Simulation summary

Compound & Case & Method & Result \\
\hline
gas-phase abstraction Ru(EtCp)(dmpd) + F → Ru(cyclo[C(CHCH3)CHCHCHCH])(dmpd) + HF & dmpd: 2,4-dimethylpentadienyl & ωB97X-D3(BJ) & partial atomic charge (Hirshfeld) on Ru in product 1 0.34 e; length of the newly formed F–H bond in the second product 0.93 angstrom; MBO(F–H) for the new bond in the second product 0.97; q(F) (Hirshfeld, second product) -0.22 e \\
the gas-phase abstraction Ru(C6H6)(chd) + Br → Ru(cyclo[CH2CHCHCHCHCH])(C6H6) + HBr & chd: 1,3-cyclohexadiene & ωB97X-D3(BJ) & partial atomic charge (Hirshfeld) on Ru in product 1 0.29 e; length of the newly formed Br–H bond in the second product 1.42 angstrom; MBO(Br–H) for the new bond in the second product 0.99; q(Br) (Hirshfeld, second product) -0.10 e \\
gas-phase abstraction Ru(dmbd)(CO)3 + Br → Ru(CH3C(CH2)C(CH2)CH2)(CO)3 + HBr & dmbd: 2,3-dimethylbutadiene & ωB97X-D3(BJ) & partial atomic charge (Hirshfeld) on Ru in product 1 0.29 e; length of the newly formed Br–H bond in the second product 1.42 angstrom; MBO(Br–H) for the new bond in the second product 0.99; q(Br) (Hirshfeld, second product) -0.10 e \\